DFT results

According to RPBE on r2SCAN geometries, Zn_Pt at the ISF on the (111) plane in platinum (Pt) in Fm-3m (remark: not checked against measurements) has a segregation energy (on the site nearest the fault plane, negative if bound) of -0.003 eV and a segregation energy (on the lowest site near the fault, negative if bound) of -0.038 eV. According to r2SCAN meta-GGA, As_Ru at the (111) CTB in ruthenium metal (Ru) in Fm-3m (remark: not checked against measurements; the reference site may not be converged) has a segregation energy (on the site nearest the fault plane, negative if bound) of 0.214 eV and a segregation energy (on the lowest site near the fault, negative if bound) of -0.004 eV. According to HSE06 on r2SCAN geometries (VASP), substitutional Ge on the C site at the (4,4) quadruple Shockley stacking fault on the (0001) plane in carborundum (SiC) in P63mc (4H polytype, Zhdanov symbol read towards the Si-terminated face, charge state q = 0) (remark: not checked against measurements) has a segregation energy (on the site nearest the fault plane, negative if bound, from the bulk's cubic site) of 0.001 eV. According to PBEsol on rescaled r2SCAN geometries (VASP), Al substituting for Ge at an extrinsic stacking fault (ESF) on (111) in germanium (Ge) in Fd-3m (0 charge state, its own carrier present, heavy-doping regime) (remark: not checked against measurements) has a segregation energy (on the site nearest the fault plane, negative if bound) of -0.022 eV.